Simulation summary

Within r2SCAN, a (110) slab of Nb2CrMn (space group Fm-3m, No. 225) (8.6 Å thick) is found to have a surface energy per unit area of 2.22 J/m^2. A neutral missing Al atom (VAl) in RuCoAl (space group F-43m, No. 216) (24-atom host supercell) was studied in HSE06, where its average DOS within approximately ±0.4 eV of the Fermi level equals 0.415 states/eV per atom, its spin polarization near the Fermi level equals -44.28 %, its net spin magnetisation per cell equals 26.9 μB and its max. atomic spin moment ms equals 2.348 μB. A sheet of Pb3CdSSe3 (space group Imm2, No. 44) (2-layer stack) was studied in optB86b-vdW (remark: doubtful), where its ionization energy equals 4.69 eV. Within PBEsol, a (100) slab of Nb5V (space group C2/m, No. 12) (4.8 Å thick) is found to have an average DOS within approximately ±0.2 eV of the Fermi level of 0.770 states/eV per atom. A (100) slab of BaGaAlTe4 (space group P4/nbm, No. 125) (4.2 Å thick) was studied in LDA, where its calculated energy band gap equals 1.69 eV. Within PBEsol, a Cl dopant on an O site (ClO) (next to 1 Al, 1 Cu and 2 In) in Cu2InAlO4 (space group P2/m, No. 10) (sublattice concentration 1/16) is found to have a substitution energy E_sub of 4.02 eV. Within r2SCAN, a Zn dopant on a Ta site (ZnTa) in Ta2GaC MAX phase (space group P6_3/mmc, No. 194) (sublattice concentration 1/16) (remark: doubtful: it includes the strain energy of another functional's geometry) is found to have a substitution energy E_sub of 2.56 eV. Within r2SCAN, BaIrRh2In4 (space group R-3m, No. 166) is found to have a unit-cell parameter a of 4.509 Å, a unit-cell parameter c of 30.85 Å, a density of 9.123 g/cm3, a mean nearest-neighbour distance of 2.844 Å and a min. internuclear distance of 2.728 Å. A P dopant on a Mg site (PMg) in NiAs-type MgTe (space group P6_3/mmc, No. 194) (sublattice concentration 1/24) was studied in BLYP (remark: doubtful: it includes the strain energy of another functional's geometry), where its substitution energy E_sub equals 3.81 eV. Within r2SCAN+D3(BJ), Sb substituting for Se (site 8 of 9) in Nb4MoSSe9 (space group R3m) (11.1% Sb) is found to have an average DOS within approximately ±0.4 eV of the Fermi level of 0.374 states/eV per atom, a spin polarization near the Fermi level of -26.56 % and a max. atomic spin moment ms of 0.611 μB. A W dopant on a U site (WU) in YUO4 (space group I4_1/amd, No. 141) (sublattice concentration 1/4) was studied in HSE06 (remark: doubtful: the cell's symmetry or starting geometry may have kept it from a lower structure), where its substitution energy E_sub equals 7.11 eV. Within HSE06, a (11-20) slab of HgZn2S3 (space group R3m, No. 160) (5.8 Å thick) is found to have a mean nearest-neighbour distance of 2.318 Å, a film thickness t from the outermost nuclear positions of 4.524 Å and a min. internuclear distance of 2.247 Å. Sc6GeS5 (space group C2/m, No. 12) was studied in r2SCAN, where its unit-cell parameter a equals 6.454 Å, its length of lattice vector b equals 11.17 Å and its unit-cell parameter c equals 6.449 Å. Within HSE06, a sheet of Sn3TeSe8 is found to have a calculated largest energy gap near the Fermi level of 0.878 eV and a calculated energy of the lowest unoccupied state relative to the highest occupied state of 0.878 eV. A (10-10) slab of Ru5Ni (space group R32, No. 155) (5.3 Å thick) was studied in HSE06, where its work function equals 4.60 eV. A Ga dopant on an Al site (GaAl) in Y3ZnAl2 (space group P4/mmm, No. 123) (sublattice concentration 1/8) was studied in r2SCAN+rVV10 (remark: doubtful: it includes the strain energy of another functional's geometry), where its substitution energy E_sub equals -0.38 eV.